Computed values

CdBe2O3 (space group Imm2) | r2SCAN meta-GGA | V/N 9.1 Å3/atom
MnGa3O6 (space group C2/c) | r2SCAN+U | V/N 10.6 Å3/atom
Ga2MoO6 (space group P6_3/mcm) | r2SCAN meta-GGA | V/N 10.1 Å3/atom
Fe2PdSb6 (space group P2_1/c) | r2SCAN meta-GGA | V/N 21.6 Å3/atom